First-principles data

formula  symmetry  functional  remark  result
AlB2PSb2  P3m1, no. 156  DFT (PBEsol)  -  mass density 4.963 g/cm^3; mean nearest-neighbour distance 2.266 Å; unit-cell parameter a 3.407 Å; c-axis lattice parameter 21.50 Å; average distance from the Sb site to the atoms in its nearest-neighbour shell 2.503 Å
SnTe4Zr  P-3m1, no. 164  PET-OMat-S (machine-learned potential)  doubtful: it includes the strain energy of another functional's geometry  E_form -0.49 eV per atom